In experiments on Sr2Si5N8 (Pmn21), the optical gap is 4.4 eV (approximate, reflection spectrum). With GW (G0W0 from r2SCAN), we obtain for Sr₂Si₅N₈ in Pmn2₁ a calculated electronic band gap of 5.1 eV.
Calculations on TlCdScF6 in Imma with r2SCAN meta-GGA yield a ΔHf of -3.1 eV/atom.
With r2SCAN meta-GGA, we obtain for Y₅Cu₄Zn in P4/mmm (remark: metallic, and in good metals electrons carry most of the heat) a ratio of bulk to shear moduli (K/G) of 1.99, a speed of longitudinal sound waves of 4.50 km/s, a shear wave velocity of 2.47 km/s, a mean sound speed of 2.75 km/s, a Debye temperature of 296 K and a theoretical minimum κL of 0.69 W/(m·K).
Calculations on BaCuS₂ in P4/nmm with HSE06 hybrid DFT yield a calculated electronic band gap of 0.0 eV.
With r2SCAN meta-GGA, we obtain for Y₃Pd₃Al₈ in C2/m a shear modulus G of 52.9 GPa, an elastic modulus of 136 GPa, a transverse contraction ratio of 0.28, a volumetric mass density of 5.17 g cm⁻³, a modulus of hydrostatic compression of 103 GPa and an elastic anisotropy (universal index) of 0.96.
With r2SCAN meta-GGA, we obtain for LiSr₂AlSi₂ in Ibam a 4d-projected local density of states at the Fermi level per eV per strontium atom of 0.041, a 3p-projected local density of states at the Fermi level per eV per aluminum atom of 0.016 and a 3p-projected local density of states at the Fermi level per eV per silicon atom of 0.061.
Calculations on La₂PN in P2/c with r2SCAN meta-GGA yield an electron effective mass of 0.58 m_e.
Calculations on MnInCrS₄ in Imma with r2SCAN meta-GGA yield a size of the In NMR quadrupolar coupling CQ of 50.0 MHz, a highest NQR transition frequency for In of 8.09 MHz, an electric field gradient Vzz at Cr of -1.05 ×10²¹ V/m², a chromium electric field gradient (EFG) asymmetry parameter of 0.57, a size of the Cr NMR quadrupolar coupling CQ of 3.81 MHz and a highest NQR transition frequency for Cr of 2.01 MHz.